DFT results

## Tb3OsO7 [Cmcm]
r2SCAN shifted to the HSE06 gap results
n(0): 2.21
optical dielectric constant: 4.88
real part of the complex refractive index at 589 nm: 2.34
birefringence Δn at long wavelengths: 0.116
refractive-index anisotropy at 589 nm: 0.234
direct absorption edge (α = 1 μm⁻¹): 2.66 eV